DFT-HSE06 run on PdCoO2 delafossite, As substituting for O (As_O), substitution level 1/14 finished: substitution energy E_sub = 5.5 eV
r²SCAN+rVV10 run on Sr2PdAl (R3m, No. 160), neutral Al antisite on the Pd site (Al_Pd), 28 atoms/cell (remark: doubtful) finished: density of electronic states g(E) within roughly 0.4 eV on either side of the Fermi level = 0.798 states/eV per atom
DFT-HSE06 run on Ga3AlPSb3, (11-20) film, about 8 Å thick (on the ordered crystal's own axes) (remark: doubtful: this k-mesh is coarse for a metal) finished: IP = 5.2 eV
r²SCAN+SOC run on TaNb2Ge2(100) (P4/mbm, No. 127), film thickness 3.4 Å finished: density of electronic states g(E) within roughly 0.2 eV on either side of the Fermi level = 0.926 states/eV per atom